Simulation summary

Calculations on Al on Hf's site next to La on Hf's site in HfO2 (Pca21) with PBE0 (remark: the host may rearrange around Al_Hf–La_Hf(+1); the host may rearrange around Al_Hf–La_Hf(0)) yield a (+1/0) donor level above the valence band of 0.78 eV.